DFT results

Q: What does transition-state theory with Eckart tunneling on PW6B95-D3(BJ)//ωB97X-D3(BJ) give for the gas-phase reaction NH3 + Si(OCH3)(OSiH3)3 → CH3OH + Si(NH2)(OSiH3)3 (second reactant: a molecular model of a methoxy group; surface modeled: silica) (remark: not checked against measurements)?
A: The log10 of the rate constant in cm³ molecule⁻¹ s⁻¹ (100 °C, high-pressure limit) is -33.1, the log10 of the rate constant in cm³ molecule⁻¹ s⁻¹ (200 °C, high-pressure limit) is -29.3, the log10 of the rate constant in cm³ molecule⁻¹ s⁻¹ (300 °C, high-pressure limit) is -26.8 and the log10 of the rate constant in cm³ molecule⁻¹ s⁻¹ (400 °C, high-pressure limit) is -24.9.

Q: What does scalar-relativistic ωB97M-V give for the isolated neutral Cr–W diatomic system (lowest-energy state found, with respect to the isolated atoms) (remark: not checked against measurements)?
A: The interaction energy (0.7 Å apart) is 662.2 eV, the interaction energy (0.8 Å apart) is 368.5 eV and the interaction energy (0.9 Å apart) is 209.3 eV.

Q: What does scalar-relativistic PBE0 give for an isolated pair of neutral He and As atoms (lowest electronic state found, classical scattering by the repulsive part of the potential, by centre-of-mass energy) (remark: not checked against measurements)?
A: The momentum-transfer cross section (at 100 eV) is 1.37 Å², the momentum-transfer cross section (at 300 eV) is 0.659 Å², the momentum-transfer cross section (at 1000 eV) is 0.247 Å² and the momentum-transfer cross section (at 3000 eV) is 0.0892 Å².

Q: What does r²SCAN+rVV10 give for a surface Zn atom (bonded to 3 O, and to C of the adsorbate; 1.7 Å below the adsorbate-free surface's top heavy atom) beside reacted AlMe3 (split into C2H6Al (on O and Zn) and CH3 (on In)) on clean surface of InGaZnO₄ in the amorphous phase (adsorbate coverage of 0.86 per nm²) (remark: one small patch, and a learned potential made the glass; other products may be lower)?
A: The shortest bond length Zn-O is 1.94 Å, the longest bond length Zn-O is 2.03 Å and the bond length Zn-C (to the adsorbate) is 2.21 Å.

Q: What does scalar-relativistic Hartree-Fock give for the isolated neutral Al–S diatomic system (lowest-energy state found, zero impact parameter, as a function of c.m. collision energy) (remark: not checked against measurements)?
A: The distance of closest approach (at 1 eV) is 1.615 Å, the distance of closest approach (at 3 eV) is 1.544 Å, the distance of closest approach (at 10 eV) is 1.392 Å, the distance of closest approach (at 30 eV) is 1.171 Å, the distance of closest approach (at 100 eV) is 0.856 Å and the distance of closest approach (at 300 eV) is 0.615 Å.

Q: What does r²SCAN-D4//ωB97X-D3(BJ) give for the gas-phase dissociative ionization e⁻ + n-C3F7OCH3 → CH3OCFCF2CF3⁺ + F + 2 e⁻ (parent molecule: heptafluoropropyl methyl ether)?
A: The thermochemical threshold energy at 0 K is 12.51 eV.

Q: What does ωB97M-V//ωB97X-D3(BJ) give for the gas-phase dissociation WOCl3⁺ → WCl3 + O⁺ (remark: not checked against measurements)?
A: The dissociation energy at 0 K is 12.48 eV.

Q: What does DFT-PBEsol give for the band of the bend of OH bonded to three In (the higher in wavenumber of 2 such; one mode per cell) at the reacting site after the step O-H* + HfCl4 → O-HfCl3* + HCl on hydroxylated (111) facet of bixbyite-structured In₂O₃ with 3.4 bridged OH groups/nm² (slab model with a cell area of 1.8 nm²) (remark: such values missed their lab check in r2SCAN+rVV10; the product may have lower forms)?
A: The harmonic wavenumber is 853 cm-1.

Task: estimate the DFT-PBEsol result for the band of the bend of OH bonded to Si (mixed with the motion of the slab's own bonds; the 2nd highest in wavenumber of 3 such; one mode per cell) at the reacting site before the step Hf-O-H* + HfCl4 → Hf-O-HfCl3* + HCl (earlier: HfCl4 binds at O-H and loses Cl as HCl, then H2O replaces the grafted group's Cl with OH, releasing HCl (three times)) on OH-terminated α-cristobalite SiO₂(101) with 4.9 single Si-OH groups per nm² (slab model with a cell area of 1.6 nm²) (remark: such values missed their lab check in r2SCAN+rVV10).
Answer: harmonic wavenumber 991 cm-1

Q: What does transition-state theory on rev-vdW-DF2//r²SCAN+rVV10 give for the etch step CH3F(g) → CH3 (on 1 N) + F (on 1 Ga) (CH3F breaking its C-F bond) on pristine GaN(101̄0) (lateral cell size: 0.99 nm²) (remark: not checked against measurements)?
A: The log10 of the rate of crossing the barrier in s⁻¹ (from the gas at 1 Torr, per free site, 25 °C) is -7.7, the log10 of the rate of crossing the barrier in s⁻¹ (from the gas at 1 Torr, per free site, 250 °C) is -3.3, the log10 of the rate of crossing the barrier in s⁻¹ (from the gas at 1 Torr, per free site, 600 °C) is -0.6, the log10 of the rate constant of crossing the barrier in s⁻¹ (from the adsorbed state, 25 °C) is -5.8, the log10 of the rate constant of crossing the barrier in s⁻¹ (from the adsorbed state, 250 °C) is 2.0 and the log10 of the rate constant of crossing the barrier in s⁻¹ (from the adsorbed state, 600 °C) is 6.2.

Q: What does rev-vdW-DF2 give for gaseous Ga(BH4)(Me)2 (from the crystal with space group P212121, 4 formula units per primitive cell)?
A: The dipole moment is 2.72 D, the lowest harmonic wavenumber is 43 cm-1, the mean Ga-C bond length is 1.955 Å and the mean Ga-B bond length is 2.228 Å.

Task: estimate the B3LYP-D4/C-PCM result for the aqueous cleavage of the Si-Ge bond of SiH2(GeH3)-GeH3 (a cluster model of SiGe) by H3PO4 (3 further explicit waters, etchant at 1 mol/L, direct path with no adduct) (remark: this method missed its lab check; ωB97M-V's barriers for Ge and SiGe are far above those from measured etch rates).
Answer: Gibbs energy rise at 25 °C (between the two points that set ωB97M-V's barrier) 124.6 kJ/mol

Task: estimate the rev-vdW-DF2 result for the reaction Ti(HN(CH3)2)(N(CH3)2)2(NH2)(Cp)* → Ti(N(CH3)2)2(NH2)(Cp)* + HN(CH3)2* on N/Ti-terminated TiN(100) (remark: this method missed its lab check).
Answer: activation barrier from the adsorbed reactant 0.03 eV

Q: What does r²SCAN ΔSCF on r²SCAN+rVV10 geometries give for a Cl atom (bonded to 3 Mo of the surface) of the adsorbed product of the step HfCl4 → HfCl3* + Cl* on p(2×1)-O/Mo(110) (0.5 ML, threefold hollow) (adsorbate coverage of 0.89 per nm²) (remark: not checked against measurements; the product may have lower forms)?
A: The core-level Cl 2p3/2 binding-energy shift (relative to Cl bonded to Hf in gaseous HfCl4, after adding the adsorbate-free surface's work function) is -2.09 eV, the initial-state part of the Cl 2p3/2 shift (relative to Cl bonded to Hf in gaseous HfCl4, after adding the adsorbate-free surface's work function) is 0.78 eV and the final-state (screening) part of the Cl 2p3/2 shift (relative to Cl bonded to Hf in gaseous HfCl4, after adding the adsorbate-free surface's work function) is -2.87 eV.

Q: What does DFT-HSE06 give for V_O near the SiO₂/4H-SiC(112̄0) interface (2.2 Å deep in the a-SiO₂ layer measured from interface 2, bonded to 2 Si) (remark: one site in one model; one charge is only metastable; not converged with the cell's size; this method missed its lab check; includes rebonding)?
A: The mass-weighted displacement ΔQ between the charge states (+2/0) is 10.8 amu^½ Å.

Q: What does r²SCAN+rVV10 give for a (111)-oriented SrTiO₃/SrHfO₃ perovskite superlattice (period of 2 + 2 cation planes, relaxed to zero stress, Pc symmetry) (remark: not checked against measurements)?
A: The largest displacement of O from its ideal site is 0.43 Å.

Q: What does r²SCAN ΔSCF on r²SCAN+rVV10 geometries give for an F atom (in F3Si; bonded to Si, and to Al of the surface) of reacted SiF4 (split into F3Si (on Al, F and O) and F (on Al)) on amorphous Al₂O₃ with 7.2 F atoms/nm² (adsorbate coverage of 0.90 per nm²) (remark: its lab check passed, but had no case like this; one small patch, and a learned potential made the glass; the surface is metastable, as it has a lower form; other products may be lower)?
A: The core-level F 1s binding energy (from the vacuum level of the adsorbate-free surface, calibrated to one measured line) is 693.54 eV.

Q: What does PBEsol ΔSCF on r²SCAN+rVV10 geometries give for an O atom (bonded to N) of intact adsorbed NO on Ru(0001), with a full layer of H in fcc hollows (coverage 0.99 per nm²) (remark: not checked against measurements; a bond of the surface opens)?
A: The core-level O 1s binding-energy shift (relative to O bonded to 2 H in gaseous H2O, after adding the adsorbate-free surface's work function) is -4.23 eV.

Task: estimate the RPBE//rev-vdW-DF2 result for the reaction CO2* → CO* + O* on Si-terminated CoSi2(111) precovered with 3.6 CO per nm² (1.12 nm² cell) (remark: any barrier to entering the layer is left out).
Answer: energy of the transition state relative to the gas-phase reactant 0.75 eV

Task: estimate the a collision-limit estimate on CCSD(T)//PBE0-D3(BJ) result for the gas-phase reaction Zr(CF3)(NMe2)3 → Zr(NMe2)3 + CF3 (remark: not checked against measurements).
Answer: log10 of an upper bound on the high-pressure rate constant in s⁻¹ (200 °C) -18.2, log10 of an upper bound on the high-pressure rate constant in s⁻¹ (300 °C) -11.7 and log10 of an upper bound on the high-pressure rate constant in s⁻¹ (400 °C) -7.1

Q: What does r²SCAN+rVV10 give for one lithium atom on a suspended hexagonal BN single layer containing a double vacancy (remark: this method missed its lab check)?
A: The binding energy (at its deepest site, against the free atom, positive if bound) is 4.69 eV, the energy relative to the free atom (at the transition state for passing through) is -4.20 eV, the energy relative to bulk Li (at its deepest site) is -3.07 eV, the energy relative to bulk Li (at the transition state for passing through) is -2.58 eV, the energy relative to an adatom on the pristine sheet (at its deepest site) is -4.55 eV and the energy relative to an adatom on the pristine sheet (at the transition state for passing through) is -4.05 eV.

Q: What does r²SCAN+rVV10 give for the reaction Ge-H* + aniline → Ge-NHPh* + H2 on Si0.5Ge0.5(100), with OH on each dimer's Si and H on its Ge, on alternate sides of the row (1.22 nm² periodic slab model) (remark: one random arrangement of the alloy)?
A: The H-H distance at the transition state (a bond that the reaction forms) is 1.67 Å, the N-Ge distance at the transition state (a bond that the reaction forms) is 2.12 Å, the Ge-H distance at the transition state (a bond that the reaction breaks) is 2.30 Å, the N-H distance at the transition state (a bond that the reaction breaks) is 1.04 Å and the lower bound on the transition state's imaginary frequency is 253 cm-1.

Q: What does DFT-r2SCAN give for an O atom (bonded to 2 In and 2 Zn; 3.37 Å from the defect) at interstitial H (charge -1; as H on metal; nearest metals Ga at 1.8 Å, In at 2.1 Å, Zn at 2.6 Å, Zn at 2.7 Å and In at 3.0 Å) in amorphous 2:1:1 indium-gallium-zinc oxide (remark: such values missed their lab check; a learned potential made the glass; usually not the lowest form at this charge)?
A: The quadrupole coupling C_Q of ¹⁷O is 2.26 MHz and the field-gradient asymmetry η is 0.71.

Q: What does DFT-HSE06 give for missing N atom near the interface of an Al₂O₃ film on GaN(0001) (6.2 Å into GaN from interface 2, N-face GaN (0001̄) / Al₂O₃, 4-fold Ga coordination) (remark: one site in one model; this method missed its lab check)?
A: The mass-weighted displacement ΔQ between the charge states (+3/+1) is 7.6 amu^½ Å.